First-principles data

[G0W0@r2SCAN (with r2SCAN's spin-orbit coupling added)] K2HgTe (Fm-3m): calculated lowest direct energy gap at the G0W0 level including spin–orbit interaction = 2.63 eV, lowest direct bandgap relative to the fundamental bandgap (one-shot GW with spin-orbit interaction) = 0.00 eV
[G0W0@r2SCAN (with r2SCAN's spin-orbit coupling added)] Cs2ZnSe2 (I4/mmm): calculated lowest direct energy gap at the G0W0 level including spin–orbit interaction = 3.89 eV, lowest direct bandgap relative to the fundamental bandgap (one-shot GW with spin-orbit interaction) = 0.00 eV
[G0W0@r2SCAN (with r2SCAN's spin-orbit coupling added)] NbTeSI2 (P-1, #2): calculated lowest direct energy gap at the G0W0 level including spin–orbit interaction = 2.01 eV, lowest direct bandgap relative to the fundamental bandgap (one-shot GW with spin-orbit interaction) = 0.20 eV
[G0W0@r2SCAN (with r2SCAN's spin-orbit coupling added)] Cd3Se2S (Cc, #9): calculated lowest direct energy gap at the G0W0 level including spin–orbit interaction = 1.81 eV, lowest direct bandgap relative to the fundamental bandgap (one-shot GW with spin-orbit interaction) = 0.00 eV
[G0W0@r2SCAN (with r2SCAN's spin-orbit coupling added)] LiInSe2 (LISe) (Fd-3m, #227): calculated lowest direct energy gap at the G0W0 level including spin–orbit interaction = 2.08 eV, lowest direct bandgap relative to the fundamental bandgap (one-shot GW with spin-orbit interaction) = 0.12 eV
[G0W0@r2SCAN] Li2MgSiS4 (Pmn21): calculated lowest direct energy gap at the G0W0 level including spin–orbit interaction = 5.56 eV, lowest direct bandgap relative to the fundamental bandgap (one-shot GW with spin-orbit interaction) = 0.00 eV
[G0W0@r2SCAN (with r2SCAN's spin-orbit coupling added)] Cs2Na2SnSi11As10P2 (Pm): calculated lowest direct energy gap at the G0W0 level including spin–orbit interaction = 2.22 eV, lowest direct bandgap relative to the fundamental bandgap (one-shot GW with spin-orbit interaction) = 0.03 eV
[G0W0@r2SCAN (with r2SCAN's spin-orbit coupling added)] LuYO2(O2) (Cm): calculated lowest direct energy gap at the G0W0 level including spin–orbit interaction = 6.52 eV, lowest direct bandgap relative to the fundamental bandgap (one-shot GW with spin-orbit interaction) = 0.16 eV
[G0W0@r2SCAN (with r2SCAN's spin-orbit coupling added)] AgIn3Te2Se3 (P1): calculated lowest direct energy gap at the G0W0 level including spin–orbit interaction = 1.51 eV, lowest direct bandgap relative to the fundamental bandgap (one-shot GW with spin-orbit interaction) = 0.00 eV
[G0W0@r2SCAN (with r2SCAN's spin-orbit coupling added)] monoclinic lithium metastannate (C2/c, #15): calculated lowest direct energy gap at the G0W0 level including spin–orbit interaction = 6.16 eV, lowest direct bandgap relative to the fundamental bandgap (one-shot GW with spin-orbit interaction) = 0.12 eV
[G0W0@r2SCAN (with r2SCAN's spin-orbit coupling added)] ε-gallium(II) selenide: calculated lowest direct energy gap at the G0W0 level including spin–orbit interaction = 1.88 eV, lowest direct bandgap relative to the fundamental bandgap (one-shot GW with spin-orbit interaction) = 0.00 eV
[G0W0@r2SCAN (with r2SCAN's spin-orbit coupling added)] MoO3 (Cc): calculated lowest direct energy gap at the G0W0 level including spin–orbit interaction = 4.35 eV, lowest direct bandgap relative to the fundamental bandgap (one-shot GW with spin-orbit interaction) = 0.13 eV